B3LYP-D4/C-PCM gives the third transition state in the aqueous cleavage of the Ge-O bond of Ge(OH)3-OSiH3 (a cluster model of SiGe's oxide) by HF (6 further explicit waters, etchant at 1 mol/L, associative path; at this point: Ge-O breaks) a Ge(central)–O(leaving) bond length of 2.514 Å and an imaginary frequency magnitude of 101 cm^-1.
B3LYP-D4/C-PCM gives the intermediate in the aqueous cleavage of the Ge-O bond of Ge(GeH3)3-OGeH3 (a cluster model of germanium's native oxide) by HCl (3 further explicit waters, etchant at 1 mol/L, its parts already together, associative path; at this point: adduct) a Ge(central)–O(leaving) bond length of 2.240 Å, a Ge–Cl distance to the incoming group of 2.555 Å and a ∠(new ligand–central atom–leaving group) of 177 deg.
B3LYP-D4/C-PCM gives the second intermediate in the aqueous cleavage of the Ge-O bond of GeF3-OSiH3 (a cluster model of SiGe's oxide) by acid hydrolysis with H3O⁺ (3 further explicit waters, etchant at 1 mol/L, associative path; at this point: adduct) a Ge(central)–O(leaving) bond length of 1.842 Å.
B3LYP-D4/C-PCM predicts that the intermediate in the aqueous cleavage of the Ge-O bond of Ge(GeH3)2(OH)-OGeH3 (a cluster model of germanium's native oxide) by HF (3 further explicit waters, etchant at 1 mol/L, associative path; at this point: adduct) has a Ge(central)–O(leaving) bond length of 2.460 Å, a Ge–F distance to the incoming group of 1.877 Å and a ∠(new ligand–central atom–leaving group) of 168 deg.
B3LYP-D4/C-PCM predicts that the fourth transition state in the aqueous cleavage of the Ge-O bond of Ge(OH)3-OGe(OH)3 (a cluster model of GeO2) by acid hydrolysis with H3O⁺ (4 further explicit waters, etchant at 1 mol/L, associative path; at this point: Ge-O breaks) has a Ge(central)–O(leaving) bond length of 2.434 Å and an imaginary frequency magnitude of 69 cm^-1.
B3LYP-D4/C-PCM gives the fourth intermediate in the aqueous cleavage of the Ge-O bond of GeF3-OSi(OH)3 (a cluster model of a silicate of Ge) by OH⁻ (3 further explicit waters, etchant at 1 mol/L, associative path; at this point: adduct) a Ge(central)–O(leaving) bond length of 1.871 Å.
B3LYP-D4/C-PCM gives the third transition state in the aqueous cleavage of the Ge-O bond of Ge(OGeH3)(OH)2-OGeH3 (a cluster model of GeO2) by acid hydrolysis with H3O⁺ (3 further explicit waters, etchant at 1 mol/L, associative path; at this point: Ge-O breaks) a Ge(central)–O(leaving) bond length of 2.376 Å and an imaginary frequency magnitude of 87 cm^-1.
B3LYP-D4/C-PCM gives the second transition state in the aqueous cleavage of the Ge-O bond of Ge(OH)3-OSiH3 (a cluster model of SiGe's oxide) by water (6 further explicit waters, in pure water, associative path; at this point: H transfer) a Ge(central)–O(leaving) bond length of 1.880 Å and an imaginary frequency magnitude of 555 cm^-1.
B3LYP-D4/C-PCM gives the second intermediate formed when H2O2, without breaking its O-O bond, cleaves the Ge-O bond of Ge(OGeH3)2(OH)-OGeH3 (cluster model of GeO2) in water (3 further explicit waters, etchant at 1 mol/L, associative path; at this point: adduct) a Ge(central)–O(leaving) bond length of 1.994 Å.